| compound | system | functional | remark | result |
|---|---|---|---|---|
| elementary step OSiO* + * → SiO* + O* on Ru(10-15) | - | r2SCAN+rVV10//rev-vdW-DF2 | not checked against measurements | reaction energy (each species adsorbed separately) -0.28 eV |
| reaction Ti(N(CH3)2)2(NH)Cl2* → Ti(N(CH3)2)2(NH)Cl* + Cl* on N/Ti-terminated TiN(100) | - | rev-vdW-DF2 | this method puts whole depositions too far uphill | reaction energy (each species adsorbed separately) -0.22 eV |
| reaction CH2C* + O* → CHC* + OH* on the Cu(111) surface | - | optB88-vdW//rev-vdW-DF2 | not checked against measurements | reaction energy (each species adsorbed separately) -0.16 eV |
| reaction IrCl3* + H* → IrCl2* + HCl* on the Ir(111) surface | - | RPBE//rev-vdW-DF2 | this method puts whole depositions too far uphill; a bond is so stretched that an adsorbate may be little more than its pieces | reaction energy (each species adsorbed separately) 0.73 eV |
| reaction CH3C(CH2)CH2* + O* → CH3C(CH)CH2* + OH* on the Mo(110) surface | - | RPBE//rev-vdW-DF2 | not checked against measurements | reaction energy (each species adsorbed separately) 0.74 eV |
| the reaction dmap* → CH3N(CH3)CH2C(CH3)O* + H* on Si-terminated NiSi2(111) | dmap: 1-dimethylamino-2-propoxide | r2SCAN+rVV10//rev-vdW-DF2 | not checked against measurements | reaction energy (each species adsorbed separately) 0.63 eV |
| surface reaction Rh(PF3)2_ads → Rh(PF3)_ads + PF3_ads over Rh(211) | - | rev-vdW-DF2 | this method puts whole depositions too far uphill | reaction energy (each species adsorbed separately) -0.12 eV |
| amorphous SiO2 film surface with an areal OH density of 4.1/nm² | reaction C3H9OSi* + H* → C3H10OSi at a full inhibitor layer of (diethylamino)trimethylsilane (bound by SiMe3(NEt2) + H* → SiC3H9* + C4H11N; 2.8 per nm²), 1.45 nm² cell | optB88-vdW//r2SCAN+rVV10 | r2SCAN+rVV10 missed its lab check on layers' densities and losses; one patch of a glass that a learned potential made; the slab has a lower form | reaction energy (to the adsorbed products) 1.36 eV; reaction energy (to the separated products) 2.20 eV; desorption energy of the gaseous product 0.84 eV |